C₁₀H₈Br₂CdN₂ (Pban, orthorhombic) by r²SCAN+rVV10 => ratio of bulk modulus to shear modulus 3.55, longitudinal sound velocity vL 3.42 km/s, transverse speed of sound 1.55 km/s, mean sound velocity vm 1.75 km/s, θD 225 K, minimum lattice contribution to the thermal conductivity 0.68 W/(m K)
Pd₂ScSi₂ (I4/mmm, tetragonal) by r2SCAN meta-GGA (remark: metallic, and in good metals electrons carry most of the heat) => ratio of bulk modulus to shear modulus 3.18, longitudinal sound velocity vL 5.67 km/s, transverse speed of sound 2.67 km/s, mean sound velocity vm 3.00 km/s, θD 355 K, minimum lattice contribution to the thermal conductivity 0.96 W/(m K)
PdNi₇ (P-6m2, hexagonal) by r2SCAN meta-GGA (remark: metallic, and in good metals electrons carry most of the heat) => ratio of bulk modulus to shear modulus 2.55, longitudinal sound velocity vL 5.71 km/s, transverse speed of sound 2.89 km/s, mean sound velocity vm 3.24 km/s, θD 432 K, minimum lattice contribution to the thermal conductivity 1.3 W/(m K)
LaMg5Ge2 (Immm) by r2SCAN meta-GGA (remark: metallic, and in good metals electrons carry most of the heat) => ratio of bulk modulus to shear modulus 1.49, longitudinal sound velocity vL 5.24 km/s, transverse speed of sound 3.12 km/s, mean sound velocity vm 3.45 km/s, θD 363 K, minimum lattice contribution to the thermal conductivity 0.80 W/(m K)